First-principles data

Crystal  Space group  Case  Theory  Result  experimental value
PtTaSr  P4/nmm  -  HSE06  lowest Γ-point phonon frequency excluding acoustic modes (imaginary reported as negative) 77.99 cm^-1  -
ZrCu2Sn  Fm-3m  -  mBEEF  calculated bandgap 0.0 eV  -
Fe<sub>3</sub>Si  Fm-3m  -2.4% strain applied along the [001] axis  HSE06  calculated bandgap 0.0 eV  unstrained Fe3Si (Fm-3m): band gap 0 eV (metallic, no gap)
SnTiSr<sub>4</sub>O<sub>8</sub>  C2/m  -  r²SCAN  mean electronic dielectric constant ε<sub>∞</sub> 4.005; orientationally averaged refractive index in the long-wavelength limit 2.001  -
Zn<sub>2</sub>CdS<sub>3</sub>  I-4m2  +1.5% isotropic strain within the (001) plane  r²SCAN  hole eff. mass (directional harmonic avg.) 0.404 m0; E<sub>strained</sub> − E<sub>unstrained</sub> 2.068 meV/atom; mean in-plane stress σ<sub>∥</sub> (positive = tensile) 1.091 GPa  -
LiKO  F-43m  -  HSE06  formation energy from the elements -1.0 eV atom⁻¹  -
AlCaAsO  P6<sub>3</sub>mc  -  mBJ  m<sub>e</sub>* 0.35 m0  -
Ga<sub>4</sub>NP<sub>2</sub>Sb  Pmm2  -  HSE06  calculated bandgap 0.0 eV  -
InScLuMg  F-43m  keeping the MgLaScIn lattice  r²SCAN  EPC constant λ 0.234; 300 K electron mean free path 6.943 nm  -
CuYTe<sub>2</sub>  P-3m1  -  SCAN  formation energy from the elements -0.9 eV atom⁻¹  -
TlNa<sub>2</sub>PSe<sub>4</sub>  I-42m  at p = 2 GPa  r²SCAN  lowest Γ-point phonon frequency excluding acoustic modes (imaginary reported as negative) 19.50 cm^-1; mean electronic dielectric constant ε<sub>∞</sub> 5.678; orientationally averaged refractive index in the long-wavelength limit 2.383; signed birefringence (n<sub>ε</sub> − n<sub>ω</sub>) 0.157  -
AlGa<sub>5</sub>N<sub>2</sub>P<sub>4</sub>  P3m1  -0.8% isotropic strain within the (11-20) plane  r²SCAN  lowest Γ-point phonon frequency excluding acoustic modes (imaginary reported as negative) 52.78 cm^-1  -